Compound	Space group	Case	Method	Result
orthorhombic tin molybdenum sulfide (SnMoS4)	Pmmn	two-dimensional structure, 2-layer-thick film	PBE+D3(BJ)	mean NN distance 2.447 Å; thickness excluding van der Waals radii 8.941 Å; average interlayer spacing 5.814 Å
cuprite (cuprous oxide)	-	(1 1 1) face, 7.3 Å slab	r²SCAN	mean NN distance 1.837 Å; shortest interatomic distance 1.819 Å
cubic lithium sulfide (1 1 0)	-	8.1 Å slab	r²SCAN	mean NN distance 2.394 Å; slab thickness d between the centres of the outermost atoms 5.910 Å
HfIr3 intermetallic	-	(111) slab, around 9 angstroms thick, outermost hafnium swapped out for tantalum	PBEsol	mean NN distance 2.666 Å; thickness excluding van der Waals radii 6.662 Å; distance from a substituted site to the nearest host atom in the film 2.639 Å
orthorhombic CrCS (1 0 0)	Pmn21	5.8 Å slab	PBEsol	mean NN distance 1.795 Å; shortest interatomic distance 1.703 Å
orthorhombic hafnium zirconium titanium nitride (HfZrTiN3)	Imm2	(0 1 0) face, 9.0 Å slab	PBE	mean NN distance 2.144 Å; slab thickness d between the centres of the outermost atoms 6.852 Å; shortest interatomic distance 2.054 Å
hexagonal Hg (mercury)	P63/mmc	(11-20) face, 6.5 Å slab	PBEsol	mean NN distance 3.055 Å; slab thickness d between the centres of the outermost atoms 4.525 Å; shortest interatomic distance 3.055 Å
monoclinic scandium indium gallium nitride (Sc3In2GaN6)	C2/m	(0 1 0) face, 14.4 Å slab	PBEsol	mean NN distance 2.151 Å; slab thickness d between the centres of the outermost atoms 12.76 Å; shortest interatomic distance 2.014 Å
cubic CdO (cadmium oxide)	Fm-3m	(1 1 0) face, 6.7 Å slab	PBEsol	mean NN distance 2.238 Å; slab thickness d between the centres of the outermost atoms 4.808 Å; shortest interatomic distance 2.229 Å
HfSnO4	Cmmm	(100) surface, 6.8 Å film	PBEsol	mean NN distance 1.999 Å; slab thickness d between the centres of the outermost atoms 6.314 Å; shortest interatomic distance 1.951 Å
tetragonal vanadium niobium oxide (VNbO4)	I-4m2	(1 0 0) face, 7.7 Å slab	PBEsol	mean NN distance 1.899 Å; slab thickness d between the centres of the outermost atoms 6.246 Å; shortest interatomic distance 1.817 Å
monoclinic Mo2SiGe (1 0 0)	P21	9.9 Å slab	PBE	mean NN distance 2.518 Å; slab thickness d between the centres of the outermost atoms 8.604 Å; shortest interatomic distance 2.485 Å
orthorhombic Cd3SSeTe (0 1 0)	Imm2	8.9 Å slab	PBE	mean NN distance 2.620 Å; slab thickness d between the centres of the outermost atoms 7.226 Å; shortest interatomic distance 2.510 Å
trigonal Pt2Al3 intermetallic	P-3m1	(10-10) face, 7.3 Å slab	PBEsol	mean NN distance 2.468 Å; slab thickness d between the centres of the outermost atoms 5.829 Å; shortest interatomic distance 2.429 Å
Hf2TiSe6	C2/m	sheet, 1 layer	r2SCAN+D3(BJ)	mean NN distance 2.608 Å; thickness excluding van der Waals radii 3.156 Å; lattice constant a 3.692 Å; b-axis lattice constant 19.16 Å
orthorhombic Ga3PBi2 (1 0 0)	Imm2	8.5 Å slab	PBEsol	mean NN distance 2.474 Å; slab thickness d between the centres of the outermost atoms 7.126 Å; shortest interatomic distance 2.325 Å
GaAlSb2	Pmc21	(010) surface, 7.6 Å film	PBE	mean NN distance 2.658 Å; slab thickness d between the centres of the outermost atoms 5.659 Å; shortest interatomic distance 2.626 Å
NaMgF3	Pnma	(100) surface, 8.2 Å film	PBEsol	mean NN distance 2.007 Å; slab thickness d between the centres of the outermost atoms 7.297 Å; shortest interatomic distance 1.887 Å
C14 ZrAl2	P63/mmc	(10-10) surface, 13.7 Å film	PBE	mean NN distance 2.758 Å; slab thickness d between the centres of the outermost atoms 12.68 Å; shortest interatomic distance 2.486 Å
monoclinic CoFe intermetallic	P2/c	(0 0 1) face, 3.4 Å slab	PBEsol	mean NN distance 2.266 Å; slab thickness d between the centres of the outermost atoms 2.256 Å; shortest interatomic distance 2.199 Å
rhombohedral magnesium scandium gallium oxide (MgScGaO4)	R3m	(11-20) face, 8.2 Å slab	PBEsol	mean NN distance 1.933 Å; slab thickness d between the centres of the outermost atoms 6.932 Å; shortest interatomic distance 1.830 Å
rhombohedral Gd2O3 (gadolinium oxide)	R-3c	(0001) face, 10.1 Å slab	PBEsol	mean NN distance 2.195 Å; slab thickness d between the centres of the outermost atoms 8.875 Å; shortest interatomic distance 2.081 Å
orthorhombic calcium cadmium fluoride (CaCdF4)	Pmmn	(1 0 0) face, 3.9 Å slab	PBE	mean NN distance 2.252 Å; slab thickness d between the centres of the outermost atoms 2.151 Å; shortest interatomic distance 2.234 Å
hexagonal NbS2 (niobium disulfide)	P63/mmc	two-dimensional structure, 2-layer-thick film	PBE+D3(BJ)	mean NN distance 2.466 Å; thickness excluding van der Waals radii 8.944 Å; average interlayer spacing 5.805 Å